Compound, System, Method, Remark, Result
amorphous HfO2 on amorphous SiO2 (model 2), model's 3 Hf atoms bonded to five O in the amorphous HfO2 in a stack, PBEsol on HSE06 geometries, atoms' shifts narrowly missed their lab check; one small model of the interface; the frozen core made Hf's shifts 21% too large in test molecules, mean initial-state Hf 4f binding-energy shift (relative to the mean line inside the amorphous HfO2) -0.23 eV; lowest initial-state Hf 4f binding-energy shift (relative to the mean line inside the amorphous HfO2) -0.48 eV; highest initial-state Hf 4f binding-energy shift (relative to the mean line inside the amorphous HfO2) -0.04 eV
"HfO2-covered, indium-terminated InAs(001)", model's 24 Hf atoms bonded to six O in the amorphous HfO2 in a stack, PBEsol on HSE06 geometries, atoms' shifts narrowly missed their lab check; one small model of the interface; the frozen core made Hf's shifts 21% too large in test molecules, mean initial-state Hf 4f binding-energy shift (relative to the mean line inside the amorphous HfO2) -0.09 eV; lowest initial-state Hf 4f binding-energy shift (relative to the mean line inside the amorphous HfO2) -0.54 eV; highest initial-state Hf 4f binding-energy shift (relative to the mean line inside the amorphous HfO2) 0.50 eV
amorphous HfO2 between Ru(0001) electrodes, model's 2 Hf atoms bonded to six O and one Ru in the amorphous HfO2 in a stack, PBEsol on r²SCAN geometries, "atoms' shifts narrowly missed their lab check; one small model of the interface; the stack has a lower, rebuilt form; the shift's zero is unsure by a few tenths of an eV; the frozen core made Hf's shifts 21% too large in test molecules", mean initial-state Hf 4f binding-energy shift (relative to the mean line 3 to 5.5 Å from the metal in the amorphous HfO2) -0.01 eV; lowest initial-state Hf 4f binding-energy shift (relative to the mean line 3 to 5.5 Å from the metal in the amorphous HfO2) -0.07 eV; highest initial-state Hf 4f binding-energy shift (relative to the mean line 3 to 5.5 Å from the metal in the amorphous HfO2) 0.05 eV
HfO2/SiO2 on a (110)-oriented silicon substrate, model's 7 Hf atoms bonded to seven O in the amorphous HfO2 in a stack, PBEsol on HSE06 geometries, atoms' shifts narrowly missed their lab check; one small model of the interface; the frozen core made Hf's shifts 21% too large in test molecules, mean initial-state Hf 4f binding-energy shift (relative to the mean line inside the amorphous HfO2) 0.15 eV; lowest initial-state Hf 4f binding-energy shift (relative to the mean line inside the amorphous HfO2) -0.12 eV; highest initial-state Hf 4f binding-energy shift (relative to the mean line inside the amorphous HfO2) 0.58 eV
"metal-insulator-metal stack (amorphous HfO2, TiN(001) electrodes, O excess of 5.2 atoms/nm²)", model's 2 Hf atoms bonded to five O in the amorphous HfO2 in a stack, PBEsol on r²SCAN geometries, "atoms' shifts narrowly missed their lab check; one small model of the interface; the stack has a lower, rebuilt form; the shift's zero is unsure by a few tenths of an eV; the frozen core made Hf's shifts 21% too large in test molecules", mean initial-state Hf 4f binding-energy shift (relative to the mean line 3 to 5.5 Å from the metal in the amorphous HfO2) -0.02 eV; lowest initial-state Hf 4f binding-energy shift (relative to the mean line 3 to 5.5 Å from the metal in the amorphous HfO2) -0.08 eV; highest initial-state Hf 4f binding-energy shift (relative to the mean line 3 to 5.5 Å from the metal in the amorphous HfO2) 0.04 eV
monoclinic HfO2(001) sandwiched between Ti3AlC(001) electrodes, model's 2 Hf atoms bonded to six O and one Al in the monoclinic HfO2(001) in a stack, PBEsol on r²SCAN geometries, atoms' shifts narrowly missed their lab check; one small model of the interface; the stack's own moments are left out; the shift's zero is unsure by a few tenths of an eV; the frozen core made Hf's shifts 21% too large in test molecules, mean initial-state Hf 4f binding-energy shift (relative to the mean line 3 to 5.5 Å from the metal in the monoclinic HfO2(001)) -0.09 eV; lowest initial-state Hf 4f binding-energy shift (relative to the mean line 3 to 5.5 Å from the metal in the monoclinic HfO2(001)) -0.16 eV; highest initial-state Hf 4f binding-energy shift (relative to the mean line 3 to 5.5 Å from the metal in the monoclinic HfO2(001)) -0.03 eV
"metal-insulator-metal stack (amorphous HfO2, TaN(001) electrodes, O excess of 4.8 atoms/nm²)", model's 7 Hf atoms bonded to eight O in the amorphous HfO2 in a stack, PBEsol on r²SCAN geometries, "atoms' shifts narrowly missed their lab check; one small model of the interface; the stack has a lower, rebuilt form; the shift's zero is unsure by a few tenths of an eV; the frozen core made Hf's shifts 21% too large in test molecules", mean initial-state Hf 4f binding-energy shift (relative to the mean line 3 to 5.5 Å from the metal in the amorphous HfO2) -0.02 eV; lowest initial-state Hf 4f binding-energy shift (relative to the mean line 3 to 5.5 Å from the metal in the amorphous HfO2) -0.33 eV; highest initial-state Hf 4f binding-energy shift (relative to the mean line 3 to 5.5 Å from the metal in the amorphous HfO2) 0.30 eV
orthorhombic Hf0.5Zr0.5O2(100) on amorphous SiO2, model's 2 Hf atoms bonded to eight O in the orthorhombic Hf0.5Zr0.5O2 in a stack, PBEsol on HSE06 geometries, atoms' shifts narrowly missed their lab check; one small model of the interface; the alloy is an ordered stand-in; the frozen core made Hf's shifts 21% too large in test molecules, mean initial-state Hf 4f binding-energy shift (relative to the mean line inside the orthorhombic Hf0.5Zr0.5O2) 0.29 eV; lowest initial-state Hf 4f binding-energy shift (relative to the mean line inside the orthorhombic Hf0.5Zr0.5O2) 0.27 eV; highest initial-state Hf 4f binding-energy shift (relative to the mean line inside the orthorhombic Hf0.5Zr0.5O2) 0.31 eV
amorphous HfO2 on single-layer WSe2, model's 2 Hf atoms bonded to eight O in the amorphous HfO2 in a stack, PBEsol on HSE06+D3(BJ) geometries, atoms' shifts narrowly missed their lab check; one small model of the interface; the frozen core made Hf's shifts 21% too large in test molecules, mean initial-state Hf 4f binding-energy shift (relative to the mean line inside the amorphous HfO2) 0.12 eV; lowest initial-state Hf 4f binding-energy shift (relative to the mean line inside the amorphous HfO2) -0.20 eV; highest initial-state Hf 4f binding-energy shift (relative to the mean line inside the amorphous HfO2) 0.45 eV
monoclinic HfO2(001) sandwiched between TaC(001) electrodes, model's 2 Hf atoms bonded to five O in the monoclinic HfO2(001) in a stack, PBEsol on r²SCAN geometries, atoms' shifts narrowly missed their lab check; one small model of the interface; the shift's zero is unsure by a few tenths of an eV; the frozen core made Hf's shifts 21% too large in test molecules, mean initial-state Hf 4f binding-energy shift (relative to the mean line 3 to 5.5 Å from the metal in the monoclinic HfO2(001)) 0.04 eV; lowest initial-state Hf 4f binding-energy shift (relative to the mean line 3 to 5.5 Å from the metal in the monoclinic HfO2(001)) -0.14 eV; highest initial-state Hf 4f binding-energy shift (relative to the mean line 3 to 5.5 Å from the metal in the monoclinic HfO2(001)) 0.23 eV
amorphous HfO2 between W(110) electrodes, model's 20 Hf atoms bonded to seven O in the amorphous HfO2 in a stack, PBEsol on r²SCAN geometries, "atoms' shifts narrowly missed their lab check; one small model of the interface; the stack has a lower, rebuilt form; the shift's zero is unsure by a few tenths of an eV; the frozen core made Hf's shifts 21% too large in test molecules", mean initial-state Hf 4f binding-energy shift (relative to the mean line 3 to 5.5 Å from the metal in the amorphous HfO2) 0.03 eV; lowest initial-state Hf 4f binding-energy shift (relative to the mean line 3 to 5.5 Å from the metal in the amorphous HfO2) -0.33 eV; highest initial-state Hf 4f binding-energy shift (relative to the mean line 3 to 5.5 Å from the metal in the amorphous HfO2) 0.61 eV
orthorhombic Hf0.5Zr0.5O2 between W(001) electrodes, model's 20 Hf atoms bonded to seven O in the orthorhombic Hf0.5Zr0.5O2 in a stack, PBEsol on r²SCAN geometries, atoms' shifts narrowly missed their lab check; one small model of the interface; the shift's zero is unsure by a few tenths of an eV; the frozen core made Hf's shifts 21% too large in test molecules, mean initial-state Hf 4f binding-energy shift (relative to the mean line 3 to 5.5 Å from the metal in the orthorhombic Hf0.5Zr0.5O2) -0.04 eV; lowest initial-state Hf 4f binding-energy shift (relative to the mean line 3 to 5.5 Å from the metal in the orthorhombic Hf0.5Zr0.5O2) -0.46 eV; highest initial-state Hf 4f binding-energy shift (relative to the mean line 3 to 5.5 Å from the metal in the orthorhombic Hf0.5Zr0.5O2) 0.29 eV
a-HfO2 on a-InGa3Zn2O8, model's 2 Hf atoms bonded to five O in the amorphous HfO2 in a stack, PBEsol on HSE06 geometries, atoms' shifts narrowly missed their lab check; one small model of the interface; the frozen core made Hf's shifts 21% too large in test molecules, mean initial-state Hf 4f binding-energy shift (relative to the mean line inside the amorphous HfO2) -0.12 eV; lowest initial-state Hf 4f binding-energy shift (relative to the mean line inside the amorphous HfO2) -0.16 eV; highest initial-state Hf 4f binding-energy shift (relative to the mean line inside the amorphous HfO2) -0.08 eV
Hf0.5Zr0.5O2/SiO2 on Si(001), model's 2 Hf atoms bonded to five O in the amorphous Hf0.5Zr0.5O2 in a stack, PBEsol on HSE06 geometries, atoms' shifts narrowly missed their lab check; one small model of the interface; the frozen core made Hf's shifts 21% too large in test molecules, mean initial-state Hf 4f binding-energy shift (relative to the mean line inside the amorphous Hf0.5Zr0.5O2) 0.15 eV; lowest initial-state Hf 4f binding-energy shift (relative to the mean line inside the amorphous Hf0.5Zr0.5O2) -0.12 eV; highest initial-state Hf 4f binding-energy shift (relative to the mean line inside the amorphous Hf0.5Zr0.5O2) 0.42 eV